Calculated properties

Compound, Space group, Case, Functional, Remark, Result, experiment
CaH6MgSr, #156, -, WC, -, computed Eg (direct) 2.886 eV, -
CdBe4S3Te2, Imm2, +3.38% shear strain between [001] and [100], M06-SX, -, computed electronic band gap 1.66 eV, -
Au3Mn, #139, -, MS-B86bl, not the ground state; doubtful: it includes the strain energy of another functional's geometry, formation enthalpy -0.22 eV atom⁻¹, -
AgZnPO4, I-4, -, hybrid DFT (HSE06), -, computed Eg (direct) 4.412 eV, -
Cu2NiSn, #123, -, optB88-vdW, -, elastic stiffness c13 105.0 GPa; elastic stiffness c33 173.7 GPa; elastic stiffness c44 52.63 GPa; VRH Poisson's ratio 0.357; longitudinal sound velocity vl (polycrystalline) 4.570 km s⁻¹; polycrystalline transverse sound velocity 2.156 km s⁻¹, -
Al4IrNi2Pt, #107, -, PET-OMat-S (machine-learned potential), -, V/N 13.3 Å³ per atom, -
AlFeRu2, #225, biaxially strained by +1.6% in the (110) plane, DFT (LDA), not the ground state, V/N 12.7 Å³ per atom, -
AuCs, #221, under 4 GPa, GW (G₀W₀@PBE), -, computed electronic band gap 1.42 eV, "AuCs (CsCl type, Pm-3m) at ambient pressure: optical gap = 2.6 eV (298 K)"
C2CuN2Se2, #14, fixed C2HgN2Se2 cell, rVV10, -, net magnetic moment μ 0.08 μB/atom, -
rock-salt GeSe, -, -, DFT (PBEsol), -, formation enthalpy -0.24 eV atom⁻¹, "GeSe (Pnma): formation enthalpy = -50.3 kJ/mol (298.15 K, fluorine combustion calorimetry)"
MgO6Sr2U, #225, -, CHGNet 0.3.0 (machine-learned potential), -, V/N 14.4 Å³ per atom, -
Se2SnTe2Zr, #8, biaxially strained by -1.2% in the (100) plane, r2SCAN+D3(BJ), -, a 14.90 Å; lattice constant b 3.809 Å; lattice parameter c 6.924 Å; density 5.926 g/cc; average nearest-neighbour interatomic distance 2.738 Å; shortest Zr–neighbor distance in the first coordination shell 2.625 Å, -
F6FePt, #148, -, hybrid DFT (HSE06), -, max. atomic spin moment ms 4.175 μB, -
Co, #225, uniaxial strain ε = -2% along [001], EAM (force field), -, energy difference ΔE with respect to the unstrained lattice 2.127 meV/atom; uniaxial stress (tension positive) -2.864 GPa, -
BaYTi2O6, P4/mmm, -, hybrid DFT (HSE06), doubtful: it includes the strain energy of another functional's geometry, formation enthalpy -3.27 eV atom⁻¹, -
Ge5Se6, #166, fixed Ge5Te6 cell, r2SCAN+rVV10, -, density of states within about 0.4 eV of the Fermi energy 0.417 states/eV per atom, -
NO3Y4, #221, -, GAM, -, V/N 14.5 Å³ per atom, -
NiPtRh4, #6, -, DFT (r2SCAN), -, density 13.38 g/cc; average nearest-neighbour interatomic distance 2.652 Å; a 5.382 Å; lattice constant b 4.373 Å; lattice parameter c 7.147 Å; lattice parameter β (conventional cell) 100.8 deg, -
TaMnRh2, P4/mmm, -, DFT (PBEsol), -, elastic stiffness c13 198.5 GPa; elastic stiffness c33 305.3 GPa; elastic stiffness c44 118.9 GPa; max. atomic spin moment ms 3.486 μB; VRH Poisson's ratio 0.336; longitudinal sound velocity vl (polycrystalline) 5.126 km s⁻¹, -
AlB2LuO6, #148, biaxially strained by +1.6% in the (0001) plane, DFT (PBEsol), -, computed electronic band gap 5.59 eV, -
In5LiS4Se4, #111, uniaxial strain ε = +1% along [110], hybrid DFT (HSE06), -, computed Eg (direct) 2.100 eV, -
Hf3Nb2Se9Te, #156, -, r2SCAN+rVV10, -, formation enthalpy -1.25 eV atom⁻¹, -
AlCr4, #87, -, PET-OMat-S (machine-learned potential), -, elastic stiffness c44 105.4 GPa; VRH Poisson's ratio 0.271; longitudinal sound velocity vl (polycrystalline) 7.097 km s⁻¹; polycrystalline transverse sound velocity 3.978 km s⁻¹; ΘD (elastic) 575.3 K, -
GeNi3Pd3Si5, #99, uniaxial strain ε = -2.4% along [110], r2SCAN+rVV10, -, V/N 12.8 Å³ per atom, -